{"formula": "Cd3ZnSe4", "sg": "I-42m", "xc": "PBEsol", "formation energy [eV per atom]": -0.59}
{"formula": "RhPt3", "sg": "P4/mmm", "xc": "PET-OMAD-S (machine-learned potential)", "volume [Å³ per atom]": 14.6}
{"formula": "V2Ru", "sg": "P-3m1", "xc": "MACE-MPA-0 (machine-learned potential)", "remark": "without LO-TO splitting", "highest zone-center phonon [cm⁻¹]": 260}
{"formula": "In2AlGaSe4", "sg": "I-42m", "xc": "PBEsol", "volume [Å³ per atom]": 24.8}
{"formula": "Cs2SeCl4Br2", "sg": "I4/mmm", "case": "+1.5% isotropic strain within the (001) plane", "xc": "DSH", "calculated smallest direct gap [eV]": 4.281}
{"formula": "zincblende Si0.5Ge0.5", "sg": "F-43m", "case": "uniaxially strained by +2.25% along [110]", "xc": "SevenNet-l3i5 (machine-learned potential)", "energy relative to the unstrained cell [meV/atom]": 3.560, "uniaxial stress, positive in tension [GPa]": 2.305}
{"formula": "Ti2PdN", "sg": "R3m", "xc": "PBEsol", "volume [Å³ per atom]": 12.4}
{"formula": "ScPt2Zn3", "sg": "P6/mmm", "xc": "WC", "density of states within about 0.2 eV of the Fermi level [states/eV per atom]": 0.544}
{"formula": "Cd2SnSiP4", "sg": "I-4", "case": "-2.4% isotropic strain within the (110) plane", "xc": "PBEsol", "remark": "doubtful", "static dielectric constant": 14.2}
{"formula": "Pb4ZnS5", "sg": "R-3m", "xc": "r²SCAN", "hole mass (harmonic mean over directions) [m_e]": 0.186}
{"formula": "BaCu2As2", "sg": "P4/mmm", "xc": "HSE06", "remark": "without LO-TO splitting", "highest zone-center phonon [cm⁻¹]": 210}
{"formula": "RuCu2", "sg": "Immm", "xc": "PBEsol", "lowest optical phonon at the zone centre (negative if imaginary) [cm⁻¹]": 151.0, "electron-phonon coupling constant λ": 0.415, "electrons' mean free path at 300 K [nm]": 5.375}
{"formula": "LaY2F3At6", "sg": "Cm", "xc": "HSE06+D3(BJ)", "lowest optical phonon at the zone centre (negative if imaginary) [cm⁻¹]": 52.85}
{"formula": "VPd5", "sg": "Cmmm", "xc": "WC", "magnetic moment [μB per atom]": 0.14}
{"formula": "CaYPt2", "sg": "P4/mmm", "case": "uniaxially strained by -1.5% along [001]", "xc": "r²SCAN", "volume [Å³ per atom]": 21.0}
{"formula": "In4BiP3", "sg": "P-43m", "xc": "LDA", "formation energy [eV per atom]": -0.10}